Mo2CoGe in F-43m by r2SCAN → volume 14 Å³/atom